DFT results

Within PBE, BaPbZr₂O₆ in Pmm2 is found to have a hole eff. mass (directional harmonic avg.) of 0.716 m0.